With r²SCAN+rVV10, we obtain for the etch step (*O)3SiH + HF(g) + H2O(g) → (*O)2SiHF + *OH + H2O(g) (HF breaking the Si-O back bond, with H2O as the proton's relay) on (101) surface of α-cristobalite SiO2 with a single-silanol density of 4.9 nm⁻² (periodic slab with a lateral area of 1.63 nm²) a Si-F distance at the transition state (a bond that the reaction forms) of 1.74 Å, a O-H distance at the transition state (a bond that the reaction forms, shorter of two) of 0.98 Å, a O-H distance at the transition state (a bond that the reaction forms, longer of two) of 1.25 Å, a fluorine–hydrogen separation in the transition state for the bond that breaks of 1.79 Å, an oxygen–hydrogen separation in the transition state for the bond that breaks of 1.18 Å and a silicon–oxygen separation in the transition state for the bond that breaks of 1.77 Å. With r²SCAN+rVV10, we obtain for the etch step (*Si)3Si• + IF5(g) → (*Si)3SiF + IF4(g) (the dangling bond taking F from IF5) on Si(111), with one F on each top Si atom (1.15 nm² cell) a silicon-fluorine distance in the transition-state geometry, for the bond that forms of 2.17 Å, a fluorine-iodine distance in the transition-state geometry, for the bond that breaks of 2.08 Å and a lower bound on the barrier's imaginary frequency along the reaction coordinate at the transition state of 320 cm^-1.